Formula & Symmetry & Functional & net magnetic moment μ [μB per atom] \\
\hline
orthorhombic BiSbTe & Pnma & hybrid DFT (HSE06) & 0.00 \\
rhombohedral Ge$_{3}$As$_{2}$Te$_{6}$ & R$\bar{3}$m & r2SCAN+D4 & 0.00 \\